First-principles data

FeCo7 [Fm-3m, No. 225] by PBEsol+DMFT → largest long-lived d-shell local moment in the paramagnetic state 1.685 μB, max. d-shell μ_inst 2.310 μB
SnGe3S2Te2 [Pm, No. 6], substitutional Sb on the Ge site (next to 1 S), 1 out of 12 by HSE06 (remark: doubtful: it includes the strain energy of another functional's geometry) → substitution energy E_sub 0.8 eV
GaAl2As2Sb [Imm2, No. 44], neutral vacancy on the Al sublattice, supercell size: 30 atoms, reference: pure elements by PET-MAD-S 1.6 (machine-learned potential) → formation energy 3.7 eV
Sr4Cu3Ga [Pmm2, No. 25], substitutional Pt on the Cu site (site 2 of 3), 1 out of 12 by r2SCAN+SOC → D(E) averaged from about 0.4 eV below to about 0.4 eV above EF 0.636 states/eV per atom
La2Ag3GaAl4 [P-4m2], neutral Al-on-La antisite, 30-atom cell, from the pure elements by SCAN+rVV10 (remark: doubtful: it includes the strain energy of another functional's geometry) → formation energy 3.9 eV
In4Bi3SbS8 [R-3m, No. 166] by BEEF-vdW → D(E) averaged from about 0.4 eV below to about 0.4 eV above EF 0.164 states/eV per atom
LiNbFeSn(110) [F-43m, No. 216], 4.3 Å thick layer by r2SCAN+rVV10 (remark: doubtful) → net magnetic moment μ 0.5 μB/atom
Ga2AlAs3 [C222_1, No. 20] by M06-SX → calculated maximum gap around the Fermi energy 1.974 eV, calculated ε(lowest unoccupied) − ε(highest occupied) 1.974 eV
Al3As2Sb [Pm] by HSE06 → calculated maximum gap around the Fermi energy 1.544 eV, calculated ε(lowest unoccupied) − ε(highest occupied) 1.544 eV
Zn4In4PO9 [Cm, No. 8], near configuration by PBEsol+D3(BJ) (remark: doubtful: it includes the strain energy of another functional's geometry) → energy change ΔE on forming the pair from isolated defects -0.937 eV
CaGa2B2O7 [R-3c, No. 167] by PBEsol (remark: doubtful) → hole effective mass mh* harmonically averaged over directions 8.315 mₑ
MnPt2Ni9(0001) [P-3m1, No. 164], 18.6 Å thick layer by PBEsol → D(E) averaged from about 0.2 eV below to about 0.2 eV above EF 1.356 states/eV per atom, largest single-site spin moment (m_max) 3.382 μB
monoclinic Ag2CO3, substitutional Si on the C site, 1 out of 6 by HSE06 → calculated maximum gap around the Fermi energy 1.690 eV, calculated ε(lowest unoccupied) − ε(highest occupied) 1.690 eV; vs measured: undoped Ag2CO3 (monoclinic, P21/m): band gap = 2.5 eV
Au3In2Sn(010) [P2_1/m, No. 11], 5.8 Å thick layer by HSE06 → calculated electronic band gap 0.0 eV
La2Y4Sn3O2 [I4/mmm, No. 139], neutral Y-on-Sn antisite (9-fold site), supercell size: 33 atoms by r²SCAN → D(E) averaged from about 0.4 eV below to about 0.4 eV above EF 0.523 states/eV per atom
Cs2MgMnCl6 [I4/mmm], Te substituting for Cl, 1 in 18 by mBEEF → largest single-site spin moment (m_max) 4.588 μB